Calculated properties

1. BrCrF6K3 (Pbam, #55): r²SCAN+U site-projected magnetic moment of Cr 1.63 μ_B
2. ScRuPdSn (F-43m): r2SCAN site-projected magnetic moment of Ru 0.11 μ_B, site-projected magnetic moment of Pd 0.04 μ_B
3. MgMnO6Y2 (P2_1/c, #14): r²SCAN+U site-projected magnetic moment of Mn 2.60 μ_B
4. Fe14MoSi (Cmmm, #65): r2SCAN site-projected magnetic moment of Mo -0.59 μ_B, site-projected magnetic moment of Si -0.10 μ_B
5. Cs3KMn2Br9 (P-3m1): r²SCAN+U+rVV10 site-projected magnetic moment of Mn 4.30 μ_B
6. Cl4Eu (C2/m, #12): r²SCAN+rVV10 site-projected magnetic moment of Eu 6.20 μ_B
7. O6PtTaZn (P4_2nm, #102): r2SCAN site-projected magnetic moment of Pt 0.28 μ_B
8. EuSi(PO4)2 (C2/m): r2SCAN site-projected magnetic moment of Eu 6.83 μ_B
9. Rb2MnSc2Se6 (C2/m): r²SCAN+rVV10 site-projected magnetic moment of Mn 3.34 μ_B
10. CsF6NiPd (C2, #5): r²SCAN+U site-projected magnetic moment of Ni 1.74 μ_B, site-projected magnetic moment of Pd 0.62 μ_B
11. IrSc3Te2Y3 (P-62m, #189): r2SCAN site-projected magnetic moment of Y 0.07 μ_B, site-projected magnetic moment of Sc 0.11 μ_B, site-projected magnetic moment of Ir 0.06 μ_B
12. nordgauite (MnAl2(PO4)2F2·5H2O): r²SCAN+U site-projected magnetic moment of Mn 4.27 μ_B
13. Rb4Pu3SnTe8 (R-3m): r²SCAN+rVV10 site-projected magnetic moment of Pu 4.83 μ_B
14. Cl6CrCsV (P312, #149): r²SCAN+U+rVV10 site-projected magnetic moment of Cr 2.82 μ_B, site-projected magnetic moment of V 2.45 μ_B
15. CuF2Ni (R-3m, #166): r²SCAN+U+rVV10 site-projected magnetic moment of Ni 1.71 μ_B, site-projected magnetic moment of F 0.11 μ_B
16. FeNi5Zn4 (P4/mmm, #123): r2SCAN site-projected magnetic moment of Fe 3.14 μ_B
17. CrGaNb6 (Pm-3, #200): r2SCAN site-projected magnetic moment of Nb -0.17 μ_B, site-projected magnetic moment of Cr 2.54 μ_B
18. Br4F2PaTl2 (C2/m, #12): r²SCAN+rVV10 site-projected magnetic moment of Pa 0.76 μ_B
19. F2O6P2Pu (C2/m, #12): r²SCAN+rVV10 site-projected magnetic moment of Pu 3.54 μ_B
20. AmCl4Cs2 (I4/mmm, #139): r²SCAN+rVV10 site-projected magnetic moment of Am 6.46 μ_B
21. As2CsO8Pu (P-3, #147): r²SCAN+U site-projected magnetic moment of Pu 2.82 μ_B
22. GeVY (P4/nmm, #129): r2SCAN site-projected magnetic moment of Y 0.21 μ_B, site-projected magnetic moment of V 0.04 μ_B
23. Co4Ga (I4/m): r2SCAN site-projected magnetic moment of Co 1.78 μ_B, site-projected magnetic moment of Ga -0.05 μ_B
24. FeMg2O4 (Fd-3m, #227): r²SCAN+U site-projected magnetic moment of Fe 3.55 μ_B